Calculated properties

According to r²SCAN+rVV10, aluminium monoselenide (space group R3m) has a crystal density of 3.52 g cm⁻³, an E_hull (compound itself excluded from the hull) of 11 meV/atom and an atomisation energy per atom of 4.04 eV atom⁻¹.
According to r2SCAN, Ag2HgGeSe2S2 (space group C2) has a crystal density of 5.99 g cm⁻³, an E_hull (compound itself excluded from the hull) of 12 meV/atom and an atomisation energy per atom of 2.90 eV atom⁻¹.
At the r²SCAN+U level, Ba3Fe2Ga2Al2O12 (space group P21) shows a crystal density of 4.59 g cm⁻³ and an E_hull (compound itself excluded from the hull) of 32 meV/atom.
At the r2SCAN level, SrCu2Ga (space group R-3m) shows a crystal density of 5.70 g cm⁻³, an E_hull (compound itself excluded from the hull) of -19 meV/atom, an atomisation energy per atom of 3.38 eV atom⁻¹ and a density of states at the Fermi energy of 0.45 per eV per atom.
At the r²SCAN+U level, ZnMnO3 (space group R-3) shows a crystal density of 5.72 g cm⁻³ and an E_hull (compound itself excluded from the hull) of 8 meV/atom.
According to r2SCAN, KLiBeO2 (space group C2/c) has a crystal density of 2.85 g cm⁻³, an E_hull (compound itself excluded from the hull) of 25 meV/atom and an atomisation energy per atom of 4.57 eV atom⁻¹.
At the r2SCAN level, ZnSb2O5 (space group Pbca) shows a crystal density of 6.33 g cm⁻³, an E_hull (compound itself excluded from the hull) of 58 meV/atom and an atomisation energy per atom of 4.09 eV atom⁻¹.
At the PBEsol level, La3Ge (space group P42/n) shows a crystal density of 6.85 g cm⁻³, an E_hull (compound itself excluded from the hull) of 1 meV/atom and a density of states at the Fermi energy of 1.11 per eV per atom.
At the r²SCAN+rVV10 level, wurtzite CdSe (space group P63mc) shows a crystal density of 5.59 g cm⁻³, an E_hull (compound itself excluded from the hull) of -376 meV/atom and an atomisation energy per atom of 2.74 eV atom⁻¹. Experiment gives it a density of 5.74 g/cm³ (300 K) and a cohesive energy of 2.46 eV per atom (Born-Haber cycle).
According to r²SCAN+rVV10, BaIn2Te2S2 (space group F222) has a crystal density of 4.89 g cm⁻³, an E_hull (compound itself excluded from the hull) of 79 meV/atom and an atomisation energy per atom of 3.74 eV atom⁻¹.
At the r2SCAN level, white tin (elemental tin) shows a crystal density of 7.15 g cm⁻³, an E_hull (compound itself excluded from the hull) of 126 meV/atom, an atomisation energy per atom of 3.13 eV atom⁻¹ and a density of states at the Fermi energy of 0.44 per eV per atom. Measurements on Sn (I41/amd) find a density of 7.3 g/cm³ (white tin, 293 K) and a cohesive energy of 3.12 eV per atom (heats of formation).
According to r²SCAN+U, ZnMnFe4O8 (space group F-43m) has a crystal density of 5.12 g cm⁻³ and an E_hull (compound itself excluded from the hull) of 0 meV/atom. As measured, Mn0.5Zn0.5Fe2O4 (alloy, spinel, Fd-3m) has a density of 5240.5 kg/m³ (powder, nanostructure, X-ray density, nanocrystalline, nominal composition, secondary Fe2O3 phase present, X-ray diffraction).